Calculated properties

## an intermediate of the gas-phase ligand exchange MoO2Br2 + TiCl4 → MoO2BrCl + TiBrCl3, singlet, with both the old and the new bonds
PBE0-D3(BJ)//ωB97X-D3(BJ) results
remark: not checked against measurements
H − H(separated reactants) at 298 K: 24.7 kJ/mol

## Ge(100)-(2×1), with one H on each dimer atom, etch step (*Ge)2(*GeH)Ge• + CCl4(g) → (*Ge)2(*GeH)GeCl + CCl3(g) (the dangling bond taking Cl from CCl4), 1.28 nm² cell
transition-state theory on HSE06-D3(BJ)//r2SCAN+rVV10 results
remark: this method missed its lab check on barriers; semilocal DFT tends to lower or remove radicals' barriers
log10 of the elementary-step rate per free surface site in s⁻¹ from the gas at p = 1 Torr and T = 250 °C: 4.5
log10 of the elementary-step rate per free surface site in s⁻¹ from the gas at p = 1 Torr and T = 600 °C: 3.7
log10 of the rate constant in s⁻¹ for reaction from the adsorbed state at 25 °C: 11.1
log10 of the rate constant in s⁻¹ for reaction from the adsorbed state at 250 °C: 11.7
log10 of the rate constant in s⁻¹ for reaction from the adsorbed state at 600 °C: 12.0

## CN₄Si₂ (No. 41), Pt_C, growth conditions Δμ_Pt = 0 eV and Δμ_C = 0 eV, measured from the elemental solids or gases
r2SCAN with HSE06 band edges + a polaron self-interaction correction results
remark: the host itself is unstable; the chemical potentials are unsure; not converged with the cell's size; not checked against measurements
E_form at the VBM (q = +1): 4.00 eV

## (0001)-oriented wurtzite-type ZnO between Mo-terminated MoN(0001) electrodes at zero bias, 8 cation planes thick, NiAs-type MoN strained to fit the film, single domain, planes counted from the interface that the polarization points away from
r2SCAN+rVV10 results
remark: not checked against measurements; an interface reacted
polar cation–anion off-centring along the film normal in cation layer 1: 1.28 angstrom
polar cation–anion off-centring along the film normal in cation layer 2: 0.67 angstrom
polar cation–anion off-centring along the film normal in cation layer 3: 0.64 angstrom
polar cation–anion off-centring along the film normal in cation layer 4: 0.63 angstrom
polar cation–anion off-centring along the film normal in cation layer 5: 0.62 angstrom
polar cation–anion off-centring along the film normal in cation layer 6: 0.60 angstrom

## wurtzite GaN, (B_Ga + O_N) complex, charge +1, Cs symmetry, local vibrational mode: the 9th highest of 10, in a phonon gap
r2SCAN results
remark: its lab check passed, but had no case like this
harmonic vibrational frequency shift on substituting ¹⁰B for the defect's ¹¹B: 3.9 cm⁻¹

## amorphous In-Ga-Zn-O (In:Ga:Zn = 1:1:2), Zn atom (bonded to 4 O; 3.30 Å from the defect) at an O vacancy holding two H (charge 0; as two H on metals; the missing O was bonded to 1 Ga and 2 Zn; nearest metals Ga at 1.9 Å, Zn at 1.9 Å, Zn at 2.1 Å, Zn at 3.1 Å and Ga at 3.3 Å)
LAK on r2SCAN geometries results
remark: such values missed their lab check; a learned potential made the glass; the sign means little, as η is near 1
QCC C_Q for Zn-67: 12.2 MHz

## Al₃Ti (No. 139), Sb in solid solution, chemical potentials bounded by the elemental phases or spontaneous vacancy formation, competing compounds not considered
RPBE on r2SCAN geometries results
remark: the same calculation in r2SCAN missed its lab check; this route is in doubt
activation energy for Al-vacancy-mediated diffusion at equilibrium under Ti-rich conditions, referenced to the most stable site: 2.32 eV
equilibrium activation energy for diffusion by the Al vacancy mechanism, relative to its most stable site (Al-rich limit): 2.83 eV

## clean θ-TaN(0001) (Ta-terminated), ordered monolayer of the thiol C6H6S (R-SH → RS* + ½ H2, R = phenyl)
BEEF-vdW on rev-vdW-DF2 geometries results
remark: not checked against measurements; the uncoated surface has a lower, rebuilt form; a small difference, which magnifies errors; at one density or more, a ring has leant over, and binds through its carbons
reaction energy ΔEr per molecule inserted into the monolayer (from 3.36 to 3.84 molecules/nm², negative if downhill): -2.5 eV
reaction energy ΔEr per molecule inserted into the monolayer (from 3.84 to 4.48 molecules/nm², negative if downhill): 0.4 eV

## low-density non-crystalline InGaZnO₄ (mass density 5.53 g/cm³), O atom (bonded to 3 In and 1 Ga; 3.61 Å from the defect) at an O vacancy with one H 2.5 Å away (charge -1; as H on metal; the missing O was bonded to 4 In; the metals nearest to the vacant site are In at 1.9 Å, In at 2.0 Å, In at 2.5 Å, In at 2.7 Å and Ga at 3.6 Å)
r2SCAN results
remark: such values missed their lab check; a learned potential made the glass; metals trap two of the electrons, and in HSE06 such forms are almost never as stable as charge +1; includes a lasting rearrangement of the glass
NQCC C_Q for ¹⁷O: 2.96 MHz
asymmetry ηQ of the quadrupole coupling tensor: 0.26

## amorphous oxide of In and Zn in the atomic ratio 2:1, O atom (bonded to 2 In and 1 Zn at 1.98 to 2.12 Å), quenched structure 8, no defects
r2SCAN with semicore states results
remark: such values missed their lab check; a learned potential made the glass
NQCC C_Q for ¹⁷O: 4.46 MHz

## baddeleyite-type HfO₂, (Al_Hf + Nb_Hf) complex, charge -1, spin 1/2, about C1 symmetry, nucleus: O with 2 Hf at 2.04 to 2.11 Å and 1 Nb at 2.06 Å, 2.06 Å from the atom with the most spin
HSE06 results
oxygen-17 hyperfine interaction tensor eigenvalue closest to zero: 3.59 MHz
intermediate-magnitude principal value of the ¹⁷O hyperfine tensor: 4.32 MHz
largest-magnitude principal value of the ¹⁷O hyperfine tensor: -5.19 MHz
A_iso^core(¹⁷O): 0.79 MHz

## amorphous In-Ga-Zn-O (In:Ga:Zn = 1:4:1), O atom (bonded to 1 In, 1 Ga and 1 Zn at 1.82 to 2.12 Å), quenched structure 5, no defects
LAK on r2SCAN geometries results
remark: such values missed their lab check; a learned potential made the glass
NQCC C_Q for ¹⁷O: 5.09 MHz